Simulation summary

Compound	Space group	Theory	Remark	Result
Fe$_{8}$B$_{3}$C	P422	DFT-r2SCAN	doubtful	B$_{0}$ 244 GPa
Na$_{4}$H$_{4}$TeS$_{3}$	Cm	DFT-HSE06	without LO-TO splitting	highest optical phonon frequency at Γ 4307 1/cm